compound & symmetry & case & functional & result \\
\hline
NpO2F2 & R-3m & sheet, 3 layers & rVV10+SOC & largest single-site spin moment (m_max) 0.893 μ_B; maximum magnitude of the site-projected orbital moment 1.870 μ_B \\
Lu₃ScH₄O₄Se₄ & Cm, No. 8 & - & HSE06 & theoretical bandgap 2.9 eV \\
MgGa₃ & Pm3̄m, No. 221 & neutral gallium-site vacancy, periodic cell with 32 atoms & r2SCAN & average nearest-neighbor outward relaxation at the defect site -0.064 Å; displacement d_max of the most displaced host atom 0.145 Å \\
NbCrTe₅(1 0 0) surface & P2₁/m, No. 11 & 8.8 Å thick layer & PET-OMat-S (machine-learned potential) & E_surf 0.4 J/m2 \\
hafnium indium carbide(112̄0) surface & R3m, No. 160 & 9.8 Å thick layer & HSE12s & DOS near E_F (about ±0.2 eV) 0.579 states/eV per atom \\
LaAuBi2 & P4/nmm & Lu substituting for La, 1 in 8 & SOGGA & DOS near E_F (about ±0.4 eV) 0.430 states/eV per atom \\
RhPt₈Al₂ & C2/m, No. 12 & - & r2SCAN & shortest nearest-neighbor distance 2.590 Å \\
Co5Ga6 & Immm & - & HSE06 & DOS near E_F (about ±0.4 eV) 0.287 states/eV per atom \\
1T-titanium(IV) sulfide & - & bromine substitutional on sulfur, 5.56% Br doping & r2SCAN+D3(BJ) & unit-cell parameter a 3.413 Å; length of lattice vector c 5.774 Å; mean dopant-site bond length (CN = 3) 2.670 Å; volume change per atom 1.921 % \\
PbAl₂ZrO₆(112̄0) surface & P3̄m1, No. 164 & 6.9 Å thick layer & WC & CBM depth below vacuum 3.3 eV \\
Mg₄Ag₃In & P4/mmm, No. 123 & - & r2SCAN & unit-cell parameter a 4.648 Å; length of lattice vector c 7.052 Å \\
Bi4Si3O12 & I-43d & - & SevenNet-l3i5 (machine-learned potential) & heat of formation -2.0 eV per atom \\